Calculated properties

According to r2SCAN, indium orthoniobate (P2/c) has an energy of formation of -2.6 eV per atom.

According to PBEsol, Ga2Cs2BrCl5 (P1) has an energy of formation of -1.5 eV per atom.